According to HSE06, LiIrTe2 in P-3m1 has a calculated electronic band gap of 0.59 eV.
According to PBEsol, CaLaNS in R3m has a shear modulus (VRH average) of 40.25 GPa, a Hill-averaged Young's modulus of 104.5 GPa, an elastic tensor component C11 of 136.1 GPa, an elastic tensor component C12 of 72.43 GPa and an elastic tensor component C13 of 53.14 GPa.